{"compound": "F migration along the hcp Ru (10-11)[1-210] symmetric tilt GB", "method": "r2SCAN", "remark": "this method missed its lab check", "relative energy of substitutional F, referenced to the most stable F state there [eV]": 0.00, "E(F_Ru + V_Ru pair) − E(most stable F state there) [eV]": 0.68, "relative energy of interstitial F, referenced to the most stable F state there [eV]": 0.69}
{"compound": "F diffusion along the Σ5 (310)[001] symmetric tilt grain boundary in fcc Rh", "method": "r2SCAN", "remark": "this method missed its lab check", "relative energy of substitutional F, referenced to the most stable F state there [eV]": 0.16, "E(F_Rh + V_Rh pair) − E(most stable F state there) [eV]": 1.03, "relative energy of interstitial F, referenced to the most stable F state there [eV]": 0.00}